First-principles data

* monoclinic Ag4Cu3 intermetallic (C2/m, monoclinic), (001) slab, 7.5 Å film: SevenNet-0 (machine-learned potential) γ_surf 0.80 J m-2
* orthorhombic MgPdF4 (magnesium palladium fluoride) (Cmmm, orthorhombic), (010) slab, 10.0 Å film: SevenNet-l3i5 (machine-learned potential) γ_surf 0.24 J m-2
* tetragonal SrCd2Ge2 (strontium cadmium germanide) (I4/mmm, tetragonal), (100) slab, 8.9 Å film: PET-OMAD-S (machine-learned potential) γ_surf 0.69 J m-2
* monoclinic MgLa2Y intermetallic (C2/m, monoclinic), (100) slab, 7.8 Å film: MACE-MPA-0 (machine-learned potential) γ_surf 0.69 J m-2
* (100)-oriented tetragonal PbClI surface (P4/nmm, tetragonal), 7.1 Å film: PBEsol γ_surf 0.17 J m-2
* rhombohedral FePt2Au intermetallic (R-3m, rhombohedral), (11-20) slab, 6.9 Å film: HSE06 (remark: doubtful: it includes the strain energy of another functional's geometry) γ_surf 1.59 J m-2
* HfRhSi (Pnma), (001) surface, 11.1 Å film: r2SCAN+SOC γ_surf 2.61 J m-2
* orthorhombic Sc5Bi intermetallic (Cmmm, orthorhombic), (100) slab, 6.7 Å film: HSEsol+SOC (remark: doubtful: it includes the strain energy of another functional's geometry) γ_surf 1.09 J m-2
* trigonal Pb5CdS6 (lead cadmium sulfide) (P-3m1, trigonal), (10-10) slab, 3.6 Å film: r2SCAN+rVV10+SOC (remark: doubtful: it includes the strain energy of another functional's geometry) γ_surf 0.54 J m-2
* (010)-oriented orthorhombic HfSiC2 surface (Pmc21, orthorhombic), 6.2 Å film: PET-OMat-S (machine-learned potential) γ_surf 1.83 J m-2
* rhombohedral Pt3Te2 (platinum telluride) (R32, rhombohedral), (10-10) slab, 7.8 Å film: r2SCAN γ_surf 0.67 J m-2
* monoclinic Y3CoTe (yttrium cobalt telluride) (P21/m, monoclinic), (110) slab, 3.5 Å film: vdW-DF2 (remark: doubtful: it includes the strain energy of another functional's geometry) γ_surf 0.76 J m-2
* LiI (Fm-3m), (110) surface, 6.3 Å film: LDA (remark: doubtful: it includes the strain energy of another functional's geometry) γ_surf 0.33 J m-2
* tetragonal MgAg2TiSe4 (magnesium silver titanium selenide) (I-4, tetragonal), (100) slab, 14.8 Å film: MACE-MPA-0 (machine-learned potential) γ_surf 0.25 J m-2
* tetragonal Sc3Rh2Ag intermetallic (P4/mmm, tetragonal), (110) slab, 6.8 Å film: r2SCAN+D3(BJ)-ATM γ_surf 1.66 J m-2
* Sr2YS3 (P-3m1), (11-20) surface, 8.1 Å film: PBEsol γ_surf 0.98 J m-2
* In4GaPAs4 (Cm), (010) surface, 6.3 Å film: MACE-MPA-0 (machine-learned potential) γ_surf 0.50 J m-2
* tetragonal Sc2ZrZn intermetallic (P4/mmm, tetragonal), (110) slab, 9.0 Å film: optB88-vdW (remark: doubtful: it includes the strain energy of another functional's geometry) γ_surf 1.38 J m-2
* cubic FeRh2In intermetallic (Fm-3m, cubic), (110) slab, 6.5 Å film: HSE06 (remark: doubtful: it includes the strain energy of another functional's geometry) γ_surf 1.72 J m-2
* cubic Fr2TaCl6 (francium tantalum chloride) (Fm-3m, cubic), (111) slab, 18.0 Å film: r2SCAN+SOC γ_surf 0.09 J m-2
* (100)-oriented trirutile LiNbWO6 surface, 4.7 Å film: PBEsol γ_surf 0.76 J m-2
* monoclinic Ba2GaSnAs (barium gallium tin arsenide) (P21/m, monoclinic), (010) slab, 6.9 Å film: HSE06 (remark: doubtful: it includes the strain energy of another functional's geometry) γ_surf 0.67 J m-2
* KHSe3 (P-1), (001) surface, 18.9 Å film: PBEsol γ_surf 0.21 J m-2
* tetragonal CrIr intermetallic (P4/mmm, tetragonal), (101) slab, 4.3 Å film: SevenNet-0 (machine-learned potential) γ_surf 1.78 J m-2